Simulation summary

* tetragonal Fe2 Ni9 Pt1 [P4/mmm]: PBEsol (remark: doubtful: it includes the strain energy of another functional's geometry) energy of formation -0.06 eV per atom
* orthorhombic Pt1 Si1 Zr1 (001) surface [Pnma], film thickness 3.8 Å: PBE mean distance to the nearest neighbour 2.487 Å, distance between the film's outermost nuclei 2.218 Å, shortest distance between two atoms 2.351 Å
* tetragonal Ga1 In5 Pt3 (100) surface [I-4m2], film thickness 6.8 Å: PBE mean distance to the nearest neighbour 2.711 Å, distance between the film's outermost nuclei 4.972 Å, shortest distance between two atoms 2.567 Å
* trigonal ordered SbCl1.5I1.5 [P31m], atomically thin sheet, 1L nanosheet: LDA cleavage energy 0.12 J/m²
* NiAs-type TiS (10-10) surface, film thickness 5.6 Å: PBE density of states within about 0.2 eV of the Fermi level 0.647 states/eV per atom
* triclinic Ge1 Hf1 O6 Si1 [P1]: PBEsol density 4.359 g/cm³, mean distance to the nearest neighbour 1.698 Å, lattice constant a 4.936 Å, lattice constant b 5.516 Å, lattice constant c 5.822 Å, mean distance from Si to its 4 nearest neighbours 1.634 Å
* trigonal Al2 As1 In1 P2 [P3m1]: PBEsol mean electron mass 0.34 electron masses
* tetragonal Ir1 O4 Pt1 [P-42_1m]: MACE-MPA-0 (machine-learned potential) (remark: without LO-TO splitting) top optical phonon 631 cm⁻¹
* monoclinic Fe6 Mn1 (001) surface [C2/m], film thickness 5.6 Å: PBE work function 4.27 eV
* alpha-Cr (111) surface, film thickness 5.7 Å: r2SCAN+rVV10 (remark: doubtful) density of states within about 0.2 eV of the Fermi level 1.044 states/eV per atom
* hexagonal Mo1 S4 Zr1 [P-6m2], P replacing S (next to 3 Mo), substitution level 1/16: r2SCAN+D3(BJ) lattice constant a 3.377 Å, lattice constant c 12.12 Å, mean distance from the doped site to its 3 nearest neighbours 2.440 Å, change in volume per atom -0.399 %
* trigonal Al3 As1 Sb2 [P3m1], Sn replacing Sb (site 3 of 4), substitution level 1/12: PBE (remark: doubtful: it includes the strain energy of another functional's geometry) substitution energy 1.04 eV
* orthorhombic Mo3 Re1 S8 [Pmm2], neutral vacant S site (site 3 of 4), supercell size: 24 atoms: rev-vdW-DF2 (remark: doubtful) density of states within about 0.4 eV of the Fermi level 0.335 states/eV per atom
* rhombohedral C1 N1 Ti2 (11-20) surface [R-3m], film thickness 9.0 Å: LDA density of states within about 0.2 eV of the Fermi level 0.452 states/eV per atom
* orthorhombic ordered Mg0.5Zn0.5Te (110) surface [Pmc2_1], film thickness 11.6 Å: PBE surface energy 0.24 J/m²
* rhombohedral ordered Ge0.4Si0.6C [R3m], neutral vacant Si site (site 1 of 3), pure-element reservoirs, 40-atom supercell: PBE (remark: doubtful: it includes the strain energy of another functional's geometry) defect formation energy 5.67 eV
* ordered Sn0.5Ge0.5Se2, neutral vacant Sn site in a sheet, pure-element reservoirs, 36-atom supercell: PBE defect formation energy 3.53 eV
* t-HfO2 (100) surface, film thickness 10.8 Å: HSE06@PBE electron affinity 1.45 eV [measured: HfO2 (phase not stated): electron affinity 2.7 eV]
* tetragonal ordered Na0.5Li0.5Cl (110) surface [P4/mmm], film thickness 5.4 Å: PET-OMAD-S+D3(BJ) (machine-learned potential) surface energy 0.32 J/m²
* Zr4CN3 [C2/m], S substituting for N (site 2 of 2), 8.33% S: r²SCAN lattice constant a 12.47 Å, lattice constant b 3.241 Å, lattice constant c 5.609 Å, mean distance from the doped site to its 6 nearest neighbours 2.474 Å, change in volume per atom 2.878 %
* Li2TaNbO6 [Amm2], neutral Li vacancy, 30-atom cell, from the pure elements: PBE defect formation energy 4.85 eV
* FeB-type HfSi (100) surface, film thickness 6.8 Å: PBEsol density of states within about 0.2 eV of the Fermi level 0.469 states/eV per atom
* β-MgCl2 [P-3m1], S substituting for Cl, under +1% of biaxial strain in the (0001) plane, 1 in 36: rVV10 substitution energy 2.96 eV
* cubic ordered Sc0.75Al0.25N [Pm-3m]: LDA highest zone-centre vibration of the computed cell 572.4 cm⁻¹, energy of mixing from ScN and AlN in the Fm-3m structure 129.1 meV/atom